## amorphous-phase InGaZnO4, O atom (bonded to 2 In and 2 Ga; 3.70 Å from the defect) at an O vacancy holding one H (charge +1; as H on metal; the missing O was bonded to 1 In, 2 Ga and 1 Zn; nearest metals Zn at 2.0 Å, Ga at 2.2 Å, In at 2.3 Å, Zn at 3.3 Å and Ga at 3.4 Å)
HSE06 on r²SCAN geometries results
remark: such values missed their lab check; a learned potential made the glass; includes a lasting rearrangement of the glass
¹⁷O QCC (C_Q): -1.67 MHz